Calculations on W5Ge3 (space group I4/mcm, no. 140) with PBE yield a density of states within about 0.4 eV of the Fermi energy of 0.589 states/eV per atom.